Computed values

formula, symmetry, case, functional, remark, result
SrP2, P21/c, "substitutional nitrogen impurity at the phosphorus site, atomic position 4e: 0.29, 0.63, 0.93", r2SCAN with HSE06 band edges, -, number of unpaired electrons in the +1 charge state 1; number of unpaired electrons in the 0 charge state 0.00; number of unpaired electrons in the -2 charge state 0.00
Sc2O3, R-3c, "(01-12) surface, O termination above Sc, from the bulk band edges", hybrid DFT (HSE06), -, electron affinity 0.63 eV
cubic PtBaAs, -, "neutral vacancy on the arsenic sublattice, under arsenic-rich conditions", r2SCAN+rVV10, -, energy of formation with atoms fixed at their unrelaxed positions 3.55 eV; change in total magnetic moment 0.0 μ_B
SnCd2SiAs4, I-4, "vacancy on the cadmium sublattice, growth environment most conducive to this defect, lattice site 2c (0, 0.5, 0.25)", r2SCAN+rVV10 with HSE06 band edges, further charges may be stable, defect formation energy at the valence band maximum (q = +2) 2.02 eV; defect formation energy at the valence band maximum (q = +1) 2.33 eV; defect formation energy at the valence band maximum (q = -2) 2.43 eV
ZnNi4Zr, F-43m, "(100) surface, a half-occupied layer of Zn termination above 2 Ni", DFT (r2SCAN), -, surface energy per unit area 2.24 J/m²
chalcopyrite SnMgP2, -, antisite phosphorus on the tin sublattice, hybrid DFT (HSE06), further charges may be stable, charge-state transition level (+/0) referenced to the VBM 1.78 eV; charge-state transition level (+/0) under the CBM 0.32 eV; charge-state transition level (0/-) referenced to the VBM 2.05 eV; charge-state transition level (0/-) under the CBM 0.05 eV
AlZnAsS, R3m, vacancy on the zinc sublattice, r2SCAN with HSE06 band edges, further charges may be stable, "no-phonon line energy for electron trapping by the defect in charge state -1 1.13 eV; structural relaxation energy after a defect of charge -1 captures an electron 0.58 eV; ⟨ħω⟩ (e⁻ capture, initial q = -1) 31 meV; lower bound on the electron–phonon coupling strength (Huang–Rhys S) for electron capture at defect charge -1 18.7; classical barrier for nonradiative electron capture in the -1 charge state 0.13 eV; PL band maximum ħω_max for radiative capture of a CBM electron in charge state -1 0.54 eV"
Zr2GeSiTe2, P-4m2, -, r2SCAN+rVV10, -, calculated E_g (monolayer) 0.00 eV